DFT results

We ran r2SCAN on layered hexagonal (held flat) AlN with Ca on 8.33% of the cation sites and Zr on 8.33% of the cation sites (clamped to the wurtzite phase's (0001) plane at -1% biaxial strain, one quasi-random Al40Ca4Zr4N48 cell) (remark: the same calculation in HSE06 missed its lab check) and found that its computed band gap (counting any defect levels) is 2.07 eV. When polar o-ZrO2 with 6.25% of the cations replaced by Tm and 1.56% of the O sites left vacant as compensation (stress-free, one quasi-random Zr30Tm2O63 cell) is calculated with LDA (remark: not checked against measurements; 4f levels left out), the computed band gap (counting any defect levels) is 3.31 eV.